Mg2Ga2Se5 (P-3m1)
functional: DD-r2SCANH with spin-orbit coupling
E_g^dir − E_g (DD-r2SCANH): 0.00 eV

Ni3Ga3Sn (P-3m1), (0001) surface, no spin
functional: r2SCAN
specific surface energy: 0.2 J m-2

CsCu2Sb (C2/m)
functional: r2SCAN+rVV10
ΔE_f: -0.1 eV atom⁻¹

Ti3Ta3Ru8Sn2 (Pm-3m), (110) surface plane
functional: r2SCAN+rVV10
specific surface energy: 2.1 J m-2

Ti3BO (Pmn2_1), (021) surface plane
functional: r2SCAN
specific surface energy: 2.4 J m-2

NiRh3O8 (P2)
functional: r2SCAN
volume: 10 Å3/atom

wurtzite cadmium(II) selenide (P6_3mc)
functional: r2SCAN+rVV10
shear modulus: 14 GPa
Young's modulus of elasticity: 39 GPa
measured: shear modulus = 15.3 GPa, Young's modulus = 50 GPa

RbHf2Zr2TiN6 (P-3m1)
functional: r2SCAN
percentage area of the main crystallographic form in the equilibrium habit: 67 %
equilibrium crystal shape (ECS) elongation: 1
equilibrium crystal shape (ECS) sphericity Ψ: 0.62
nanoparticle formation energy (size 5 nm): -1.599 eV atom⁻¹

Fe2Co3Ga (P-3m1)
functional: r2SCAN
max. atomic moment: 3.00 μ_B
magnetic polarization J: 1.70 T
magnitude of the spin polarization at the Fermi level: 65 %
energy gain of the FM state over the most stable alternative spin configuration: 116 meV per magnetic atom

Ni3PtN (Pm-3m)
functional: r2SCAN
ρ_calc: 11.86 g/cm^3
energy relative to competing phases: 41 meV/atom
DOS at the Fermi level: 1.09 per eV per atom

NaMg6AlGe3O13(OH)F (P-1)
functional: r2SCAN
shear modulus: 25 GPa
Young's modulus of elasticity: 64 GPa

Na3Ba4CuTe4F4 (P-42m), (102) surface
functional: r2SCAN+rVV10
specific surface energy: 0.5 J m-2